DFT results

Task: estimate the PBEsol result for a v_N[0] center (next to 2 Al and 2 Ga) in Al2Ga3InN6 in Cm (36-atom simulation cell).
Answer: mean outward shift of the defect site's first shell of neighbours -0.006 Å and largest shift of a host atom 0.177 Å